Simulation summary

* FeB2 [Pmmn, no. 59]: r²SCAN formation energy -0.11 eV/atom
* Ba2Pd7ZnP3 [I-4m2]: r²SCAN formation energy -0.75 eV/atom
* C13H15N3O8 [P-1, no. 2]: r2SCAN+rVV10 shifted to the HSE06 gap refractive index at 589 nm (at 25° from c) 1.50, refractive index at 589 nm (at 26° from a) 1.87, refractive index at 589 nm (at 43° from b) 1.91
* Lu2Ge2O7 [P-1, no. 2]: r²SCAN electron mass (at 13° from the normal to the bc plane) 0.37 m_e, electron mass (at 17° from [111]) 0.40 m_e, electron mass (at 21° from [01−1]) 0.46 m_e
* Mg3Ni6Si2 [Im-3m]: r²SCAN mean Bader charge (Mg) 1.54 e, mean Bader charge (Ni) -0.75 e, mean Bader charge (Si) -0.06 e
* SrLaCuGaO5 [Cm, no. 8]: r²SCAN shear modulus 56.5 GPa, Young's modulus 147 GPa, Poisson ratio 0.30, density 5.99 g/cm³, hydrostatic bulk modulus 123 GPa, universal anisotropy index 0.17
* BaYAgTe2Se [C2/m, no. 12]: r2SCAN+rVV10 mean Bader charge (Ag) 0.00 e, mean Bader charge (Ba) 1.43 e, mean Bader charge (Y) 1.90 e, mean Bader charge (Te) -1.03 e, mean Bader charge (Se) -1.27 e
* tetragonal Sr2MgWO6: r2SCAN shifted to the HSE06 gap refractive index at 589 nm (across c) 2.09, refractive index at 589 nm (along c) 2.10